Computed values

compound & system & theory & shortest bond length between an F atom of the adsorbate and an Ir atom of the surface [Å] \\
\hline
atomic F adsorbed on Ir(111), with a quarter layer of O in fcc hollows (2×2) & coverage 0.98 per nm² & RPBE & 1.97 \\